Computed values

1. CuTi11O24 (No. 21): r²SCAN+U volume 11 Å³/atom
2. Ba24HgHf5O36 (No. 147): r²SCAN0 density 6.90 g/cm³, energy above competing phases 77 meV/atom
3. NaZr2N3 (No. 71), (010) facet: r2SCAN ionization energy 3.8 eV
4. monoclinic HfO2 (P21/c): r2SCAN density 10.10 g/cm³, energy above competing phases -389 meV/atom, cohesive energy 7.82 eV/atom; vs measured: density = 10.108 g/cm³ (monoclinic, baddeleyite type, 298 K, X-ray density), cohesive energy = 7.6959 eV per atom (monoclinic, 0 K)
5. Ag8Al6RhHfF32 (P-1): r2SCAN (remark: the magnetic order is undecided) largest atomic moment 0.72 μB, magnetisation 0.02 T, lead of parallel spins over the best other order 0.0 meV per magnetic atom
6. La11AgAl6B60 (No. 123), element: Al: PBEsol surface energy of the lowest termination of the easiest face 1.14 J/m², work function of the lowest termination of the easiest face 4.39 eV, share of Al in the easiest face as seen from above 75 %
7. Y2C2Te (No. 62): r²SCAN+rVV10 density 5.49 g/cm³, energy above competing phases 17 meV/atom, cohesive energy 6.28 eV/atom, states at Fermi level 0.11 per eV per atom
8. scheelite ZrGeO4: r2SCAN formation energy -2.8 eV/atom
9. Sc2CuAu (No. 225), (211) facet: r2SCAN surface energy 1.4 J/m2
10. CuAl2PN4 (No. 82): r2SCAN net magnetic moment 0.0 μB/atom
11. CaLaAlSi (No. 38): r2SCAN shear modulus 35 GPa, Young's modulus 86 GPa
12. Ca4MgTe3Se2 (No. 12): G0W0 with spin-orbit coupling theoretical band gap 3.4 eV
13. Ba2BiAlO6 (No. 225), (311) facet: r²SCAN+rVV10 ionization energy 4.5 eV
14. RbLa2O2 (No. 139): r²SCAN+rVV10 density 3.61 g/cm³, energy above competing phases 119 meV/atom, cohesive energy 5.38 eV/atom, states at Fermi level 0.30 per eV per atom
15. GaPHCl (No. 164): HSE06+D3 theoretical band gap 2.8 eV
16. NiTiF8 (No. 113): r²SCAN+rVV10 volume 11 Å³/atom